Computed values

Q: What does HSE06 on r²SCAN+rVV10 geometries give for polar orthorhombic ZrO$_{2}$ whose cation sites are 12.5% Gd and 6.25% Ti, with 3.12% of the O sites vacant to compensate (zero stress, single Zr$_{26}$Gd$_{4}$Ti$_{2}$O$_{62}$ SQS, lowest-energy unconstrained switching path found, 32 f.u. reversed) (remark: the polar phase is strongly distorted; 4f levels left out)?
A: The calculated band-gap energy (at the transition state) is 4.62 eV.

Task: estimate the DFT (LDA) result for zinc blende AlN with Hf on 8.33% of the cation sites and C on 8.33% of the anion sites (stress-free, one quasi-random Al44Hf4C4N44 cell) (remark: the same calculation in HSE06 missed its lab check).
Answer: calculated band-gap energy (counting any defect levels) 2.11 eV

Q: What does HSE06 on r²SCAN+rVV10 geometries give for rutile TiO2 ((101) film strained 50% of the way to the lattice of SnO2, space group P1) (remark: not checked against measurements; its symmetry isn't settled)?
A: The calculated band-gap energy is 3.45 eV.

Task: estimate the DD-PBE0 on r²SCAN+rVV10 geometries result for KNbO$_{3}$ (perovskite) ((001) film at +2% biaxial strain, space group Amm2) (remark: not checked against measurements).
Answer: calculated band-gap energy 3.82 eV

Task: estimate the DFT-HSE06 result for wurtzite AlN with Sr on 25% of the cation sites and Zr on 25% of the cation sites (stress-free, one quasi-random Al24Sr12Zr12N48 cell) (remark: this method missed its lab check).
Answer: calculated band-gap energy (counting any defect levels) 2.41 eV

Q: What does r²SCAN+rVV10 give for Mg/V co-substituted AlN in the layered hexagonal phase, kept flat, with cation-site fractions of 16.7% and 8.33%, respectively (0 GPa, Al$_{36}$Mg$_{8}$V$_{4}$N$_{48}$ quasirandom supercell, single configuration) (remark: the same calculation in HSE06 missed its lab check)?
A: The calculated band-gap energy (counting any defect levels) is 0.17 eV.

Q: What does HSE06 on r²SCAN+rVV10 geometries give for wurtzite-structure GaN containing 12.5 at.% magnesium and 12.5 at.% silicon relative to total cations (0 GPa, Ga$_{36}$Mg$_{6}$Si$_{6}$N$_{48}$ quasirandom supercell, single configuration) (remark: this method missed its lab check)?
A: The calculated band-gap energy (counting any defect levels) is 2.98 eV.

Q: What does DFT (LDA) give for wurtzite-structure GaN containing 12.5 at.% lithium and 12.5 at.% phosphorus relative to total cations (0 GPa, Ga$_{36}$Li$_{6}$P$_{6}$N$_{48}$ quasirandom supercell, single configuration) (remark: the same calculation in HSE06 missed its lab check)?
A: The calculated band-gap energy (counting any defect levels) is 1.19 eV.

Q: What does HSE06 on r²SCAN+rVV10 geometries give for orthorhombic antipolar HfO$_{2}$ (space group No. 61, Pbca) containing germanium on 25% of its cation sites (0 GPa, Hf$_{24}$Ge$_{8}$O$_{64}$ quasirandom supercell, single configuration) (remark: not checked against measurements)?
A: The calculated band-gap energy (counting any defect levels) is 4.75 eV.

Task: estimate the HSE06 on r²SCAN+rVV10 geometries result for tetragonal (P42/nmc) HfO2 with Sr on 3.12% of the cation sites and compensating vacancies on 1.56% of the O sites (clamped to the polar phase's (111) plane at +2% biaxial strain, in its own lowest orientation, one quasi-random Hf31SrO63 cell) (remark: not checked against measurements; the tetragonal cell is distorted, and is tetragonal only on average).
Answer: calculated band-gap energy (counting any defect levels) 5.86 eV

Task: estimate the DFT (LDA) result for wurtzite AlN with Ca on 16.7% of the cation sites and Zr on 16.7% of the cation sites ((0001) film at -2% biaxial strain, one quasi-random Al32Ca8Zr8N48 cell) (remark: the same calculation in HSE06 missed its lab check).
Answer: calculated band-gap energy (counting any defect levels) 1.58 eV

Task: estimate the HSE06 on r²SCAN+rVV10 geometries result for wurtzite-structure Al$_{0.67}$Sc$_{0.33}$N with 16.7% of its cation sites occupied by B ((0001) layer under equibiaxial strain of -2%, one Al$_{24}$Sc$_{16}$B$_{8}$N$_{48}$ special quasi-random cell, domain-wall-free polarity inversion through the h-BN-like layered structure).
Answer: calculated band-gap energy (at the transition state) 2.61 eV

Q: What does DFT-PBEsol give for zinc blende Al$_{0.75}$Sc$_{0.25}$N with O on 12.5% of the anion sites and compensating vacancies on 4.17% of the cation sites (0 GPa, Al$_{34}$Sc$_{12}$N$_{42}$O$_{6}$ quasirandom supercell, single configuration) (remark: the same calculation in HSE06 missed its lab check)?
A: The calculated band-gap energy (counting any defect levels) is 1.86 eV.

Task: estimate the DFT-HSE06 result for polar orthorhombic Hf$_{0.5}$Zr$_{0.5}$O$_{2}$ whose cation sites are 6.25% Al and 3.12% Ge, with 1.56% of the O sites vacant to compensate (0 GPa, Zr$_{15}$Hf$_{14}$Al$_{2}$GeO$_{63}$ quasirandom supercell, single configuration) (remark: not checked against measurements; the polar phase is strongly distorted).
Answer: calculated band-gap energy (counting any defect levels) 5.27 eV

Task: estimate the HSE06 on r²SCAN+rVV10 geometries result for Pca2₁ ZrO$_{2}$ ((111)-oriented film, -2% biaxial strain) (remark: not checked against measurements).
Answer: calculated band-gap energy 5.56 eV

Q: What does DFT-HSE06 give for tetragonal ZrO$_{2}$:Mg,Ta (P42/nmc, 3.12% Mg and 6.25% Ta relative to all cations) (0 GPa, Zr$_{29}$Ta$_{2}$MgO$_{64}$ quasirandom supercell, single configuration) (remark: not checked against measurements)?
A: The calculated band-gap energy (counting any defect levels) is 5.60 eV.

Q: What does DFT-r2SCAN give for Pca2₁ ZrO$_{2}$ with 6.25% Cr on cation sites, compensated by vacancies on 1.56% of O sites (0 GPa, Zr$_{30}$Cr$_{2}$O$_{63}$ quasirandom supercell, single configuration) (remark: not checked against measurements)?
A: The calculated band-gap energy (counting any defect levels) is 2.57 eV.

Task: estimate the HSE06 on r²SCAN+rVV10 geometries result for Ge-doped zinc-blende Zn$_{0.67}$Mg$_{0.33}$O (2.08% of cation sites) with 2.08% compensating cation vacancies (0 GPa, Zn$_{30}$Mg$_{16}$GeO$_{48}$ quasirandom supercell, single configuration) (remark: this method missed its lab check).
Answer: calculated band-gap energy (counting any defect levels) 2.71 eV

Q: What does DFT-PBEsol give for wurtzite Al0.75Sc0.25N with La on 4.17% of the cation sites (stress-free, one quasi-random Al34Sc12La2N48 cell) (remark: the same calculation in HSE06 missed its lab check)?
A: The calculated band-gap energy (counting any defect levels) is 2.92 eV.

Task: estimate the HSE06 on r²SCAN+rVV10 geometries result for wurtzite Zn0.67Mg0.33O with Sr on 8.33% of the cation sites (stress-free, one quasi-random Zn28Mg16Sr4O48 cell) (remark: this method missed its lab check).
Answer: calculated band-gap energy (counting any defect levels) 3.40 eV

Task: estimate the HSE06 on r²SCAN+rVV10 geometries result for wurtzite-structure GaN containing 16.7 at.% zinc and 8.33 at.% tantalum relative to total cations (0 GPa, one Ga$_{36}$Zn$_{8}$Ta$_{4}$N$_{48}$ quasirandom supercell, spatially uniform +P to −P switching through P6_3/mmc).
Answer: calculated band-gap energy (at the transition state) 2.39 eV

Task: estimate the DD-PBE0 on r²SCAN+rVV10 geometries result for TiO$_{2}$:Al,H (rutile, 1 Al_Ti + 1 H_i in 8 f.u.) (lowest-energy arrangement considered, -2% biaxial epitaxial strain, (001) film, SG P1) (remark: not checked against measurements).
Answer: calculated band-gap energy 3.50 eV

Task: estimate the r²SCAN+rVV10 result for O-deficient, Sc-doped monoclinic ZrO$_{2}$ (P21/c), 6.25% of cation sites holding Sc and 1.56% of O sites empty for charge neutrality (epitaxial constraint: polar phase (001), biaxial strain +1%, orientation of lowest energy for this phase, 1 SQS, Zr$_{30}$Sc$_{2}$O$_{63}$) (remark: not checked against measurements).
Answer: calculated band-gap energy (counting any defect levels) 3.88 eV

Task: estimate the DFT (LDA) result for Pca2₁ ZrO$_{2}$ with 6.25% Al on cation sites, compensated by vacancies on 1.56% of O sites ((111) film, ε$_{xx}$ = ε$_{yy}$ = -1%, single SQS cell (Zr$_{30}$Al$_{2}$O$_{63}$)) (remark: not checked against measurements; the polar phase is strongly distorted).
Answer: calculated band-gap energy (counting any defect levels) 3.64 eV

Q: What does HSE06 on r²SCAN+rVV10 geometries give for ZB GaN containing 50% scandium (cation basis) (0 GPa, Ga$_{24}$Sc$_{24}$N$_{48}$ quasirandom supercell, single configuration) (remark: this method missed its lab check)?
A: The calculated band-gap energy (counting any defect levels) is 3.92 eV.

Task: estimate the HSE06 on r²SCAN+rVV10 geometries result for an antiparallel bilayer of WS2 in AbA CbC stacking (site order: bottom to top, uppercase = anion) (remark: not checked against measurements).
Answer: calculated band-gap energy 1.97 eV

Q: What does HSE06 on r²SCAN+rVV10 geometries give for Pca2₁ HfO$_{2}$ with 12.5% Er on cation sites, compensated by vacancies on 3.12% of O sites (0 GPa, Hf$_{28}$Er$_{4}$O$_{62}$ quasirandom supercell, single configuration) (remark: not checked against measurements; 4f levels left out)?
A: The calculated band-gap energy (counting any defect levels) is 5.41 eV.

Q: What does HSE06 on r²SCAN+rVV10 geometries give for Pca2₁ ZrO$_{2}$ with 3.12% Be on cation sites, compensated by vacancies on 1.56% of O sites (mechanically free, single SQS configuration Zr$_{31}$BeO$_{63}$, uniform polarization flip, spacer layers turn polar and polar layers turn into spacers)?
A: The calculated band-gap energy (at the transition state) is 5.55 eV.

Q: What does optB86b-vdW give for an AbbA BccB-stacked parallel InSe bilayer (site order: bottom to top, uppercase = anion) (remark: not checked against measurements)?
A: The calculated band-gap energy is 1.03 eV.

Q: What does HSE06 on r²SCAN+rVV10 geometries give for polar orthorhombic (Pca21) Hf0.5Zr0.5O2 with Ce on 6.25% of the cation sites ((001) film at +1% biaxial strain, one quasi-random Hf15Zr15Ce2O64 cell, uniform polarization reversal through the tetragonal structure) (remark: the tetragonal structure is no minimum here, so the path may pass by others)?
A: The calculated band-gap energy (at the transition state) is 4.20 eV.

Q: What does HSE06 on r²SCAN+rVV10 geometries give for La,Nb-codoped polar orthorhombic HfO$_{2}$ (Pca2₁) with 6.25% La and 6.25% Nb on the cation sites (mechanically free, single SQS configuration Hf$_{28}$La$_{2}$Nb$_{2}$O$_{64}$, uniform polarization flip, spacer layers turn polar and polar layers turn into spacers) (remark: another path to the same state is lower)?
A: The calculated band-gap energy (at the transition state) is 4.98 eV.

Task: estimate the HSE06 on r²SCAN+rVV10 geometries result for Ga,Nb-codoped polar orthorhombic Hf$_{0.5}$Zr$_{0.5}$O$_{2}$ (Pca2₁) with 12.5% Ga and 12.5% Nb on the cation sites (zero stress, single Hf$_{12}$Zr$_{12}$Ga$_{4}$Nb$_{4}$O$_{64}$ SQS, lowest-energy unconstrained switching path found, 32 f.u. reversed) (remark: the saddle is unconfirmed).
Answer: calculated band-gap energy (at the transition state) 4.81 eV